[r2SCAN, against HSE06's band edges] Mg2SnS4 (Pnma), S vacancy: E_C − E_D = 2.39 eV, depth of the defect's deepest level from the nearer band edge = 0.85 eV
[a hydrogen-like model (on r2SCAN's band mass)] chalcopyrite copper indium telluride, substitutional tin impurity at the copper site (remark: a hydrogen-like estimate): E_C − E_D = 0.01 eV
[r2SCAN, against HSE06's band edges] K2NiF4-type Ca2GeO4 (I4/mmm), Fe on Ge's site: E_C − E_D = 3.57 eV, acceptor charge transition level referenced to the VBM = 2.03 eV, depth of the defect's deepest level from the nearer band edge = 2.03 eV
[r2SCAN, against HSE06's band edges] Mo₂O₉Zn₃ (P2₁/m, No. 11), interstitial iron atom: E_C − E_D = 0.73 eV, acceptor charge transition level referenced to the VBM = 4.03 eV, depth of the defect's deepest level from the nearer band edge = 1.91 eV